Crystal & System & Functional & Remark & log₁₀ of the second-order rate constant (cm³ molecule⁻¹ s⁻¹) in the infinite-pressure limit at 100 °C & log₁₀ of the second-order rate constant (cm³ molecule⁻¹ s⁻¹) in the infinite-pressure limit at 200 °C & log₁₀ of the second-order rate constant (cm³ molecule⁻¹ s⁻¹) in the infinite-pressure limit at 300 °C & log₁₀ of the second-order rate constant (cm³ molecule⁻¹ s⁻¹) in the infinite-pressure limit at 400 °C \\
\hline
exchange reaction NbBr$_5$(g) + SiH$_2$Cl$_2$(g) → NbHBr$_4$(g) + SiHBrCl$_2$(g) & - & transition-state theory with Eckart tunneling on ωB97M-V//ωB97X-D3(BJ) & not checked against measurements & -24.3 & -22.5 & -21.2 & -20.3 \\
the gas-phase protolysis TaHCp2Cl2 + HCl → TaCp2Cl3 + H2 & - & transition-state theory with Eckart tunneling on r²SCAN-D4//ωB97X-D3(BJ) & the same calculation in ωB97M-V missed its lab check on rates & -25.1 & -22.7 & -21.1 & -20.0 \\
the gas-phase protolysis Rh(EtCp)(CO)2 + CH3CH2OH → Rh(CH3CH2O)(CO)2 + EtCpH & EtCpH: 1-ethylcyclopentadiene & transition-state theory with Eckart tunneling on PW6B95-D3(BJ)//ωB97X-D3(BJ) & the same calculation in ωB97M-V missed its lab check on rates & -30.7 & -27.4 & -25.3 & -23.8 \\
the gas-phase addition OsO4 + HI → OsO3(OH)I & - & transition-state theory with Eckart tunneling on ωB97M-V//ωB97X-D3(BJ) & not checked against measurements; may be far slower at low pressure & -25.5 & -22.8 & -20.9 & -19.6 \\
gas-phase protolysis MoO2(acac)2 + H2O2 → MoO2(acac)(OOH) + Hacac & Hacac: acetylacetone (enol), acac: acetylacetonate & transition-state theory with Eckart tunneling on ωB97M-V//ωB97X-D3(BJ) & this method missed its lab check on rates & -15.4 & -15.2 & -15.1 & -15.0 \\
protonolysis reaction Al(CH3)3 + (CH3)2NNH2 → Al(CH3N(CH3)NH)(CH3)2 + CH4 in the gas phase & - & transition-state theory with Eckart tunneling on r²SCAN-D4//ωB97X-D3(BJ) & the same calculation in ωB97M-V missed its lab check on rates & -14.5 & -14.6 & -14.6 & -14.6 \\
gas-phase oxidative addition Pt(acac)2 + CH3CH2I → Pt(C2H5)(acac)2I & acac: acetylacetonate & transition-state theory with Eckart tunneling on PBE0-D3(BJ)//ωB97X-D3(BJ) & the same calculation in ωB97M-V missed its lab check on rates; may be far slower at low pressure; backside and radical paths weren't searched & -38.5 & -33.4 & -30.0 & -27.7 \\
abstraction CrO$_2$Cl$_2$(g) + SiH$_3$(g) → CrO$_2$Cl(g) + SiH$_3$Cl(g) & - & transition-state theory with Eckart tunneling on ωB97M-V//ωB97X-D3(BJ) & not checked against measurements; overstated, as the saddle lies below the reactants & -12.2 & -12.3 & -12.4 & -12.4 \\